Computed values

HSE03 gives a vanadium substitutional on Ti in SrTiO3 (space group Cm) (+0.75% equibiaxial strain parallel to (11-20), V doping level 25%) a theoretical HOMO-LUMO gap of 2.207 eV, a total spin magnetic moment of the cell of 1 μ_B and a highest spin magnetic moment among all atomic sites of 0.945 μ_B.

DFT (PBE) predicts that a P substitutional on Te (P_Te) (site 5 of 6) in a sheet of InSb3Te6 (P doping level: 16.7%) has a theoretical HOMO-LUMO gap of 0.000 eV.

RPBE gives a neutral Sb-on-As antisite defect (Sb_As) in In6P3As2Sb (space group P-4m2) (simulation box of 24 atoms) a theoretical HOMO-LUMO gap of 0.158 eV.

DFT (PBEsol) gives a neutral Si vacancy in wurtzite SiGe (space group P63mc) (36-atom cell) a theoretical HOMO-LUMO gap of 0.000 eV.

HSE06 hybrid DFT gives In2GaSbAs2 (space group P3m1) a theoretical HOMO-LUMO gap of 0.168 eV.

r2SCAN meta-GGA predicts that N substituting for S in PdSeS (space group P21/c) (1 in 8) has a theoretical HOMO-LUMO gap of 0.034 eV.

rev-vdW-DF2 gives a neutral Ge interstitial (Ge_i) in SnGeSe2 (space group Pmc21) (simulation box of 32 atoms) a theoretical HOMO-LUMO gap of 0.019 eV.

optB88-vdW gives a P substitutional on Te (P_Te) in TeSe5 (space group C2) (+1.5% biaxial strain in the (010) plane (indexed on the ordered cell), 1 in 6) a theoretical HOMO-LUMO gap of 0.000 eV.

r2SCAN meta-GGA predicts that a Ga substitutional on Si (Ga_Si) (site 2 of 2) in Ge5Si (space group R3) (1/4 substitution) has a theoretical HOMO-LUMO gap of 0.000 eV.

DFT (PBE) gives a neutral Cu interstitial in Ge11Si (space group P3m1) (36-atom cell) a theoretical HOMO-LUMO gap of 0.000 eV.

PBE+D3(BJ) predicts that BiSb3Se2Te4 (space group R3m) has a theoretical HOMO-LUMO gap of 0.079 eV.

PW91 gives a neutral Sn vacancy in SiSn (space group F-43m) (32-atom cell) a theoretical HOMO-LUMO gap of 0.000 eV.

DFT (PBEsol) predicts that LaAsTe (space group Pnma) has a theoretical HOMO-LUMO gap of 0.059 eV.

HSE06@PBE gives a Ru substitutional on Ta (Ru_Ta) in ferroelectric LiTaO3 (space group R3c) (1/8 substitution) a theoretical HOMO-LUMO gap of 2.551 eV, a total spin magnetic moment of the cell of 3 μ_B and a highest spin magnetic moment among all atomic sites of 1.891 μ_B.

HSE06 hybrid DFT gives the neutral Se vacancy (V_Se) in a sheet of HfSSe (simulation box of 36 atoms) (remark: doubtful: the step to a band edge, which was taken from another method's bands, may not hold here) a theoretical HOMO-LUMO gap of 0.154 eV.

DFT (PBE) predicts that a neutral Sb vacancy (site 3 of 6) in In2Al2AsSb3 (space group Pm) (32-atom cell) has a theoretical HOMO-LUMO gap of 0.000 eV.

PBE+D3(BJ) predicts that a neutral W interstitial (W_i) in WMo3S8 (space group Pmm2) (simulation box of 24 atoms) has a theoretical HOMO-LUMO gap of 0.000 eV.

DFT-LDA predicts that a neutral S-on-W antisite defect (S_W) in MoWSSe3 (space group P3m1) (simulation box of 24 atoms) (remark: doubtful: the moment doesn't fit the electron count, so bands are partly filled on this k-mesh) has a theoretical HOMO-LUMO gap of 0.000 eV.

AM05 predicts that an As substitutional on S (As_S) (next to 2 P) in AgTePS (space group Cc) (As doping level: 25%) has a theoretical HOMO-LUMO gap of 0.000 eV.

DFT (PBE) predicts that a neutral As-on-Ga antisite defect (As_Ga) in GaAlAsSb (space group R3m) ((0001) biaxial strain ε = +0.8% (indexed on the ordered crystal's axes), 28 atoms per cell) has a theoretical HOMO-LUMO gap of 0.000 eV.

GFN1-xTB (tight binding) predicts that substitutional P (P_Ge) (site 1 of 2) in 4H-Ge (space group P63/mmc) (P doping level: 3.12%) has a theoretical HOMO-LUMO gap of 0.000 eV.

DFT (PBEsol) gives the neutral Co vacancy (V_Co) in rutile-type CoF2 (simulation box of 24 atoms) a theoretical HOMO-LUMO gap of 0.000 eV.

DFT (PBE) gives the neutral In vacancy (V_In) (next to 3 As and 1 P) in In8PAs7 (space group I-42m) (simulation box of 32 atoms) a theoretical HOMO-LUMO gap of 0.000 eV.

PBE+D3(BJ) gives substitutional As (As_Se) in t-Se (1/27 substitution) a theoretical HOMO-LUMO gap of 0.000 eV.

r2SCAN meta-GGA predicts that a Cl substitutional on S (Cl_S) (site 3 of 3) in Mg4S3Te (space group P3m1) (Cl doping level: 16.7%) (remark: doubtful: the moment doesn't fit the electron count, so bands are partly filled on this k-mesh) has a theoretical HOMO-LUMO gap of 0.000 eV.

PW91 gives GaSb a theoretical HOMO-LUMO gap of 0.050 eV.

DFT (PBEsol) predicts that the neutral Ge vacancy (V_Ge) (site 8 of 9) in Ge3Si (space group P3m1) (simulation box of 48 atoms) has a theoretical HOMO-LUMO gap of 0.000 eV.

r2SCAN meta-GGA gives a neutral Sn-on-Se antisite defect (Sn_Se) in stannite Cu2HgSnSe4 (simulation box of 32 atoms) a theoretical HOMO-LUMO gap of 0.000 eV.

WC gives a W substitutional on Nb (W_Nb) in NbP (space group I41md) (1/18 substitution) a theoretical HOMO-LUMO gap of 0.000 eV.

DFT (PBE) predicts that a Bi substitutional on Sn (Bi_Sn) (site 2 of 2) in TiSn3Se8 (space group P-3m1) (1/9 substitution) has a theoretical HOMO-LUMO gap of 0.000 eV.

HSE06@PBE predicts that a neutral P-on-Al antisite defect (P_Al) (next to 1 P and 3 Sb) in Al2PSb (space group R3m) (simulation box of 28 atoms) has a theoretical HOMO-LUMO gap of 0.636 eV.

BLYP predicts that a neutral Tl vacancy in TlVC2 (space group R3m) (28-atom cell) (remark: doubtful: the moment doesn't fit the electron count, so bands are partly filled on this k-mesh) has a theoretical HOMO-LUMO gap of 0.000 eV.